Calculated properties

second activated complex in the rupture of the Si–N bond of Si(NH2)3–NH2 (a cluster mimicking silicon nitride) by OH⁻ in aqueous medium, no further explicit waters, etchant at 1 mol/L, associative path; at this point: Si-N breaks and H transfer | ωB97M-V/SMD//B3LYP-D4 | Si–N(leaving group) Wiberg bond index: 0.23 | intrinsic atomic orbital partial charge on the central silicon atom: 1.73 e | IAO atomic charge on the departing N atom: -1.16 e
4H-SiC, complex of a Sc-on-Si substitution and a Mg-on-Si substitution, 4H structure, defect charge +1, electron spin 2, one hexagonal and one quasicubic Si lattice site, nearly Cs-symmetric | DD-PBE0 on HSE06 geometries (remark: the ground state is unsure) | net unpaired spin on all carbon atoms combined: 3.56 electrons | net unpaired spin on all magnesium atoms combined: 0.15 electrons | net unpaired spin on all scandium atoms combined: 0.13 electrons | net unpaired spin on all silicon atoms combined: 0.16 electrons